DFT results

At the r²SCAN level, the titanium iron cobalt silicide TiFeCoSi (space group #216) shows a nearest-neighbour bond length d(Fe–Si) of 2.47 Å and a nearest-neighbour bond length d(Ti–Co) of 2.47 Å.

According to HSE06, the thallium silver gallium selenide TlAg$_2$GaSe$_4$ (space group #82) has a theoretical band gap E$_g$ of 0.65 eV.

According to r²SCAN, La$_6$Zn$_2$Al intermetallic (space group #71) has an intraband plasma frequency of 1.81 eV, a root mean square (RMS) electron velocity on the Fermi surface of 1.78 ×10⁵ m/s, a ρλ of 29.2 ×10⁻¹⁶ Ω m², a smallest intraband plasma frequency of 1.79 eV, a plasma frequency along the direction where it is highest of 1.83 eV and a ρ × λ (best axis) of 29.0 ×10⁻¹⁶ Ω m².

At the r²SCAN level, FeNi5Rh4 (space group C2/m) shows a magnetic moment on the iron atom of 3.26 Bohr magnetons.

At the r²SCAN level, CuLi$_6$B$_4$O$_{10}$ (space group #1) shows a VB effective density of states at 300 K of 1.3e+21 per cm³, an E(VB) − E(VB−1) in the spin channel of the valence-band maximum of 0.72 eV and an absolute energy difference between the majority- and minority-spin VBMs of 0.51 eV.

According to r²SCAN, Ta$_4$Nb$_5$ intermetallic (space group #139) has a theoretical band gap with SOC of 0.00 eV.

According to r²SCAN, LaMg$_{11}$Zn intermetallic (space group #12) (remark: metallic, and in good metals electrons carry most of the heat) has a B/G ratio of 1.32, a speed of sound (longitudinal) of 5.72 km/s, a shear sound velocity of 3.51 km/s, a v$_m$ of 3.87 km/s, a θ$_{Debye}$ of 405 K and a lower limit of lattice thermal conductivity of 0.87 W/(m·K).

According to r2SCAN+rVV10, the potassium lanthanum hafnium selenide K$_3$La$_3$HfSe$_8$ (space group #166) has a formation energy per atom of -1.96 eV per atom.